Computed values

Q: What does rev-vdW-DF2 give for WMoS2Se2 [Pm] (+1% biaxial strain in the (001) plane)?
A: The hole effective mass m_h* harmonically averaged over directions is 0.729 m_0.

Q: What does PBEsol give for MgScLuO4 [I4mm]?
A: The hole effective mass m_h* harmonically averaged over directions is 1.176 m_0.

Task: estimate the PBE+D3(BJ) result for Sb8Te3Se9 [Pm] (remark: doubtful).
Answer: hole effective mass m_h* harmonically averaged over directions 1.099 m_0

Task: estimate the PBEsol result for GeSi9 [Imm2].
Answer: hole effective mass m_h* harmonically averaged over directions 0.205 m_0

Q: What does PBE give for Zn2HfSiO6 [R3]?
A: The hole effective mass m_h* harmonically averaged over directions is 1.323 m_0.

Task: estimate the PBE result for SrTiO3 [P63/mmc].
Answer: hole effective mass m_h* harmonically averaged over directions 1.436 m_0

Q: What does r2SCAN give for Hf2TiO6 [I4/mmm] (at 4 gigapascals) (remark: doubtful)?
A: The hole effective mass m_h* harmonically averaged over directions is 0.646 m_0.

Q: What does PBE give for Li2TaAsO6 [R3] ((0001) in-plane biaxial strain of +2.4%)?
A: The hole effective mass m_h* harmonically averaged over directions is 3.232 m_0, the strain-induced change in total energy is 9.151 meV atom⁻¹ and the mean biaxial stress (tension positive) is 6.009 GPa.

Q: What does PBE give for Be2YN2Cl [P-6m2] ((0001) in-plane biaxial strain of -1.6%) (remark: doubtful)?
A: The hole effective mass m_h* harmonically averaged over directions is 1.071 m_0.

Task: estimate the PBE+D3(BJ) result for B2NP [P-6m2] (at 2 gigapascals).
Answer: hole effective mass m_h* harmonically averaged over directions 0.095 m_0

Task: estimate the PBE result for LiTaO3 [C2/c] (-3% biaxial strain in the (100) plane, other dimensions held) (remark: doubtful).
Answer: hole effective mass m_h* harmonically averaged over directions 2.101 m_0

Q: What does rev-vdW-DF2 give for AlB2N3 [Cm]?
A: The hole effective mass m_h* harmonically averaged over directions is 1.093 m_0.